Q: What does transition-state theory on rev-vdW-DF2//r2SCAN+rVV10 give for (1-ethyl-1,4-cyclohexadiene)(ethylbenzene)ruthenium adsorbed on a full inhibitor layer of acetylacetone (enol) (bound by Hacac + NH2* → C5H7O2* + NH3; 3.4 per nm²) on amorphous Si3N4 with 4.3 NH2 and 4.3 NH per nm² (1.16 nm² cell) (remark: not checked against measurements; crowded by its periodic images; one patch of a glass that a learned potential made; the slab has a lower form; with estimated vibrations)?
A: The activation energy of non-dissociative desorption at 250 °C (Arrhenius) is 0.72 eV, the log10 of the molecular desorption rate constant in s⁻¹ at 150 °C is 10.5 and the log10 of the molecular desorption rate constant in s⁻¹ at 250 °C is 12.2.